First-principles data

1. the reaction BHBr2* → BBr2* + H* on Mo(111): r2SCAN+rVV10//rev-vdW-DF2 (remark: the same calculation in rev-vdW-DF2 missed its lab check; only an estimate, as no saddle converged; a reactant or product has no intact minimum; further bonds break past the saddle) forward activation barrier from the adsorbed reactant 0.72 eV, E<sub>TS</sub> − E(gas-phase reactant) -2.49 eV
2. decomposition of surface-bound Co(CH<sub>2</sub>CHCH<sub>2</sub>)(CO) to surface-bound Co(CO) and CH<sub>2</sub>CHCH<sub>2</sub> on silicon-terminated CoSi<sub>2</sub>(111): RPBE//rev-vdW-DF2 forward activation barrier from the adsorbed reactant 0.31 eV
3. CHNH* → HCN* + H* on Si/Ti-terminated Ti<sub>5</sub>Si<sub>3</sub>(0001): r2SCAN+rVV10//rev-vdW-DF2 (remark: the same calculation in rev-vdW-DF2 missed its lab check; run without spin, with rev-vdW-DF2's change with spin added; the program warned about an electronic state) forward activation barrier from the adsorbed reactant 0.79 eV
4. CHCHNH<sub>2</sub>* → CHCHNH* + H* on Al/Ni-terminated NiAl(110): rev-vdW-DF2 (remark: this method missed its lab check) forward activation barrier from the adsorbed reactant 0.61 eV
5. the reaction CCH2CHCCCH2CHC* → CCHCH2CCCHCHC* + H* on Ir(111): r2SCAN+rVV10//rev-vdW-DF2 (remark: the same calculation in rev-vdW-DF2 missed its lab check) forward activation barrier from the adsorbed reactant 0.99 eV
6. CH<sub>3</sub>CCHC(ads) → CH<sub>2</sub>CCHC(ads) + H(ads) on NiSi(010) (Ni/Si termination, b < a < c): optB88-vdW//rev-vdW-DF2 (remark: the same calculation in rev-vdW-DF2 missed its lab check) forward activation barrier from the adsorbed reactant 1.04 eV
7. the reaction Al(CH3CH(CH2)CH3)2Cl* → Al(CH3CH(CH2)CH3)2* + Cl* on Al/Ir-terminated IrAl(110): RPBE//rev-vdW-DF2 (remark: an adsorbate has partly split; the saddle has no imaginary mode on a rigid slab; the saddle is mainly another motion than the bond's breaking) forward activation barrier from the adsorbed reactant 0.17 eV
8. CH<sub>2</sub>C(O)CHCHC(CC)CC(ads) → CH<sub>2</sub>C(O)CHCC(CC)CC(ads) + H(ads) on the Ru(10-11) surface: r2SCAN+rVV10//rev-vdW-DF2 (remark: the same calculation in rev-vdW-DF2 missed its lab check) forward activation barrier from the adsorbed reactant 0.97 eV